First-principles data

Calculations on the recoil ejection of TiF from the surface of fluorinated anatase TiO2(101), with 5.2 terminal F and 5.2 bridging F per nm² (kick along the outward normal to the group TiF as a whole with ligands that it shared with its neighbours, which has 5 Ti-O and 1 F-Ti bonds to the surface and whose Ti lies 2.80 Å below the highest atom, 1.16 nm² cell at 0 K, one trajectory after a recoil of 24.8 eV, the departing fragment being the kicked atoms with any ligands that hung on them, less any that have broken away) with r2SCAN molecular dynamics yield a KE_⊥ of the departing fragment at 58.51 fs of 4.57 eV, a KE_⊥ of the departing fragment at 73.94 fs of 3.94 eV, a KE_⊥ of the departing fragment at 89.27 fs of 2.58 eV, a KE_⊥ of the departing fragment at 109.56 fs of 1.90 eV and a KE_⊥ of the departing fragment at 130.07 fs of 2.29 eV.
With r2SCAN molecular dynamics, we obtain for the recoil ejection of ZnF from the surface of fluorinated wurtzite ZnO(0001), with 5.6 bridging F per nm² (one trajectory at a recoil energy of 6.233 eV, collective outward-normal kick to ZnF including bridging ligands, 3 Zn-O, 1 Zn-F and 2 F-Zn surface bonds, Zn 1.10 Å below the highest atom, 1.08 nm² cell, 0 K, departing species defined as the kicked atoms and any ligands hanging on them, excluding any that split off) (remark: may be off, as the trajectory didn't conserve energy well) a KE_⊥ of the departing fragment at 198.92 fs of 0.34 eV.